Compound & Symmetry & Method & ΔH_f [eV atom⁻¹] & expt. \\
\hline
cubic Laves phase CaNi2 & - & r²SCAN & -0.12 & - \\
CCuKO3 & C2/m & r²SCAN & -1.45 & - \\
β-indium sulphide & - & r2SCAN+rVV10 & -0.77 & formation enthalpy -82.8 kcal/mol (Knudsen mass spectrometry) \\
B2N2NiPdSr2 & Pccm & r²SCAN & -0.91 & - \\
Al8Co5Cu3 & Pm-3m & r²SCAN & -0.40 & - \\
low-pressure magnesium boronitride & - & r²SCAN & -1.04 & - \\
Li2IrO3 & C2/c & r²SCAN & -1.56 & - \\
CaO7V3 & Pnma & r2SCAN+U & -2.72 & - \\
Pt3Si & Cmcm & r²SCAN & -0.60 & Pt3Si (phase not stated): formation enthalpy -211 kJ/mol (298 K) \\
F2LiNbO2 & P21/c & r2SCAN+rVV10 & -3.14 & - \\
RbAuSe3 & C2/c & r2SCAN+rVV10 & -0.52 & - \\
Ge3Y & Cmcm & r²SCAN & -0.47 & - \\